a Si•(O₂Si) dangling bond near the Si(111)/SiO$_{2}$ boundary (1.4 Å into the amorphous SiO2 from interface 1, total charge +1, reaction: Si-H + H on an anion → bare Si + H2) was studied in HISS (remark: one path at one site in one model; the reactants have a lower arrangement; the same calculation in HSE06 missed its lab check), where its forward barrier equals 0.89 eV and its reaction energy (final less initial state) equals 0.25 eV.

an N dangling bond (backed by three Ga) near the interface of Si3N4 on the polar faces of GaN (0.8 Å into the GaN from interface 2, the N face, (000-1), of GaN against Si3N4, total charge 0, reaction: N-H → bare N + H on a nearby anion) was studied in RPBE (remark: one path at one site in one model; not checked against measurements), where its forward barrier equals 0.54 eV, its reverse barrier equals 0.43 eV and its reaction energy (final less initial state) equals 0.11 eV.

a regular As-As bond near the interface of Al2O3 on As-terminated In0.5Ga0.5As(001) (1.2 Å into the In0.5Ga0.5As from interface 1, the upper As-terminated (001) face of In0.5Ga0.5As against Al2O3, total charge 0, reaction: among the atoms of As-As + H2, a step that breaks As-As and H-H and forms As-H and As-H) was studied in r2SCAN+rVV10 (remark: one path at one site in one model; a more direct path may be much lower; not checked against measurements), where its forward barrier equals 0.98 eV and its reverse barrier equals 0.64 eV.

a threefold-coordinated Si with two C and one N neighbours and an unpaired dangling bond, near the nitrided SiO2/4H-SiC(11-20) interface (0.6 Å into the 4H-SiC from interface 2, total charge 0, reaction: Si• + HF → Si-F + H) was studied in RPBE (remark: one path at one site in one model; not checked against measurements), where its forward barrier equals 0.60 eV, its reverse barrier equals 1.43 eV and its reaction energy (final less initial state) equals -0.83 eV.

a Si dangling bond (two O neighbors and one Si neighbor) near the interface between SiO$_{2}$ and Si$_{0.75}$Ge$_{0.25}$(110) pseudomorphically strained to Si (1.4 Å into the amorphous SiO2 from interface 1, total charge -1, reaction: Si-H + H in a bond of the channel → bare Si + H2) was studied in HISS (remark: one path at one site in one model; the bonds that change differ from those named; the same calculation in HSE06 missed its lab check), where its forward barrier equals 2.42 eV.

a Ge2Si≡Si• center near the interface of HfO$_{2}$/SiO$_{2}$ with Si$_{0.75}$Ge$_{0.25}$(001) coherently strained to Si (0.6 Å into the Si0.75Ge0.25 from interface 4, the lower (001) face of Si0.75Ge0.25 against SiO2, total charge 0, reaction: Si• + HF → Si-F + H) was studied in LC-ωPBE (remark: one path at one site in one model; a route with other bond changes is lower; the released atom ends up bonded, not free; not checked against measurements), where its forward barrier equals 1.92 eV and its reverse barrier equals 1.82 eV.

Within HSE06, V_O near the a-SiO$_{2}$/a-InGaZnO$_{4}$ interface, model 2 (2.3 Å into the amorphous InGaZnO4 from interface 1, total charge 0, reaction: the O vacancy + H2 → 2 H on its cations) (remark: one path at one site in one model; not checked against measurements) is found to have a forward barrier of 0.94 eV, a reverse barrier of 1.70 eV and a reaction energy (final less initial state) of -0.75 eV.

an O vacancy near the interface of HfO2/SiO2 on Si(001) (model 2) (0.8 Å into the amorphous SiO2 from interface 1, the upper (001) face of Si against SiO2, total charge 0, reaction: Si-Si + H2O → Si-OH + H-Si) was studied in r2SCAN+rVV10 (remark: one path at one site in one model; not checked against measurements), where its forward barrier equals 1.07 eV, its reverse barrier equals 2.77 eV and its reaction energy (final less initial state) equals -1.70 eV.

near-interface regular Zn–O bond, a-HfO$_{2}$ on a-InGa$_{3}$Zn$_{2}$O$_{8}$ (0.3 Å into the amorphous HfO2 from interface 1, total charge 0, reaction: Zn-O + H2O → Zn-OH + H-O) was studied in r²SCAN (remark: one path at one site in one model; not checked against measurements), where its forward barrier equals 1.09 eV, its reverse barrier equals 0.74 eV and its reaction energy (final less initial state) equals 0.35 eV.

near-interface regular Al–O bond, a-Al$_{2}$O$_{3}$ on a-InGa$_{3}$Zn$_{2}$O$_{8}$ (1.9 Å into the amorphous Al2O3 from interface 1, total charge 0, reaction: Al-O + H2 → Al-H + H-O) was studied in HSE06 (remark: one path at one site in one model; not checked against measurements), where its forward barrier equals 0.84 eV, its reverse barrier equals 0.12 eV and its reaction energy (final less initial state) equals 0.73 eV.

an O vacancy near the interface of amorphous Al2O3 on amorphous InGaZnO4 (2.4 Å into the amorphous InGaZnO4 from interface 1, total charge +2, reaction: H in the O vacancy + H on a nearby anion → the vacancy + H2) was studied in HSE06 (remark: one path at one site in one model; the reactants have a lower arrangement; not checked against measurements), where its forward barrier equals 1.09 eV and its reaction energy (final less initial state) equals 0.83 eV.